According to r²SCAN, Sn_Ga at a c-type screw threading dislocation in GaN in P6$_{3}$mc (screw dislocation, b = [0001], line parallel to b, lowest-energy core configuration found, 1 defect per 10.4 Å of dislocation length) (remark: this method missed its lab check in Si) has a binding energy to the dislocation (positive = attractive) at a Fermi level 1.02 eV above the VBM of 0.60 eV and a binding energy to the dislocation (positive = attractive) at a Fermi level 2.25 eV above the VBM of 1.17 eV.

According to r²SCAN on HSE06 geometries, interstitial H next to interstitial H in beta-Si3N4 in P63/m (charge -1, spin 1/2, about Cs symmetry) (remark: this charge is never the stable one) has an integrated spin density summed over all H sites of 0.00 electrons, an integrated spin density summed over all N sites of 0.36 electrons and an integrated spin density summed over all Si sites of 0.64 electrons.